Simulation summary

Crystal & Case & Method & a-axis lattice constant [angstrom] & Lattice parameter c [angstrom] & Mean distance between the dopant and its 6 nearest neighbours [angstrom] & ΔV/V (per-atom volumes) [%] \\
\hline
akimotoite (magnesium metasilicate) & Au$_{Si}$ center, x_Au = 25% & hybrid DFT (HSE06) & 4.861 & 13.67 & 2.037 & 7.321 \\